According to r²SCANh, AgBa2BiO12Ti4 in Amm2 has a mean atomic volume of 12.7 A^3/atom.
At the DFT-HSE06 level, GaGeO3 in P-31m shows a theoretical E_g of 3.86 eV.
At the HSE06+D3 level, InSe in R3m shows a theoretical E_g of 1.13 eV. As measured, it has a band gap of 1.32 eV (rhombohedral, indirect).
According to PBE0, Cs3O4Ta in P-43m has a magnetic moment of 0.00 μ_B/atom.
According to r²SCAN+rVV10, the AgBiO6Ti2 (001) surface in Pmc21 has an E_surf of 1.27 J m⁻².
According to DFT-r2SCAN, CaYHf2N4 in R-3m has a mean atomic volume of 12.9 A^3/atom.
According to DFT-HSE06, Ba2LuTaS6 in P21/c has a theoretical smallest valence-to-conduction band separation at the same k-point of 1.83 eV, a mass density of 5.50 g cm⁻³ and a decomposition energy ΔE_d (compound minus competing phases) of 37 meV atom⁻¹.
At the DFT-r2SCAN level, GeHgLi2Se4 in P-42m shows a magnetic moment of 0.00 μ_B/atom.
At the rev-vdW-DF2 level, C3InTe in R-3m shows a magnetic moment of 0.00 μ_B/atom.
At the r²SCAN+DMFT at 600 K with no U on the anions level, NiCoO3 in P-1 (double counting: following, bands: r2scan, kelvin: 600, wavelength: 633) (remark: as a metal, which may be false) shows a PM-state gap in the DMFT optical-response calculation of 0.0 eV, a R(633 nm) from DMFT of 33 %, an optical absorption coefficient α at λ = 633 nm (DMFT) of 33.9 per μm, a DMFT optical spectral weight below 0.5 eV relative to band theory of 62 %, a fraction of incident solar energy absorbed by the flat metal surface in DMFT of 59 % and a light transmittance τ_v (metal film, thickness 10 nm, DMFT) of 49 %.
At the r²SCAN+rVV10 level, Ba2NbO6Ta in Fm-3m shows a mean atomic volume of 13.7 A^3/atom.
According to Boltzmann equation in PET-OMat, on a structure that the potential relaxed and DFT didn't, Mg4NiO5 in R-3m (temperature: 300) (remark: without scattering by spins) has a MLIP-BTE ⟨κ_lat⟩ at room temperature of 19.34 W m-1 K-1, a MLIP-BTE lattice thermal conductivity κ_L in the best-conducting direction at room temperature of 22.71 W m-1 K-1, a min. principal κ_L (300 K, BTE, MLIP) of 12.59 W m-1 K-1, a lattice thermal conductivity anisotropy ratio κ_max/κ_min at room temperature (BTE, machine-learned potential) of 1.80, a MLIP-BTE average κ_lat at room temperature with no isotope scattering of 20.73 W m-1 K-1 and a BTE-calculated a-axis lattice thermal conductivity κ_L at room temperature using a machine learning potential (MLP) of 22.71 W m-1 K-1.